Compound  Symmetry  Method  Volume [Å³ per atom]
Cs8K2Cu2O4TeS  I4/mmm  GAM  38